Computed values

Calculations on S substituting for Al at the Σ3 (112)[1-10] symmetric tilt grain boundary in NiAl with the CsCl structure (Al-site substitution, d = 3.6 Å from the GB plane, GB area per solute 0.80 nm²) with r²SCAN (remark: not checked against measurements) yield an E_seg vs. substitutional solute in bulk NiAl (E_seg < 0: segregation favored) of -0.01 eV. Calculations on Si substituting for Ni at the coincidence interface of NiAl(110) with O-terminated α-quartz SiO2(0001) (substituting on the most open Ni site, one solute atom per 1.74 nm², matched at 15:8 surface cells, rotated by 30°, SiO2 strained by 2.9% and 0.8%) with r²SCAN (remark: not checked against measurements; an idealized interface, with no sites tried inside the SiO2; the partner has distorted) yield an E_seg vs. substitutional solute in bulk NiAl (E_seg < 0: segregation favored) of -1.86 eV. With RPBE, we obtain for Si substituting for Al at the coincidence interface of NiAl(110) with bcc Ta(110) (area per solute 0.70 nm², surface cell ratio 2:3, relative rotation 0°, residual Ta strain 0.1% / 0.1%) (remark: not checked against measurements; an idealized interface, with no sites tried inside the Ta) a minimum segregation energy over all sites, relative to a substitutional site in bulk NiAl (negative if bound) of -0.30 eV.